DFT results

| Compound | Symmetry | Case | Method | Minimum Sc–As interatomic distance in charge state 0 [Å] | Magnitude of the Sc displacement from its lattice site for defect charge 0 [Å] |
|---|---|---|---|---|---|
| luzonite Ga3AlAs4 | P-43m | Sc on Ga's site, an ordered alloy | HSE06 hybrid DFT | 2.60 | 0.02 |